First-principles data

| Compound | Space group | Case | Method | Remark | Result |
|---|---|---|---|---|---|
| GeTh2 | I4/mcm | (101)-oriented surface, 4.6-Å-thick slab | HSE06 hybrid DFT | doubtful: it includes the strain energy of another functional's geometry | surface energy 1.4 J/m² |
| Mg7Sb | P-6m2 | neutral Mg vacancy (site 3 of 3), 48-atom cell | GGA-PBEsol | doubtful | density of states within about 0.4 eV of the Fermi level 0.437 states/eV per atom |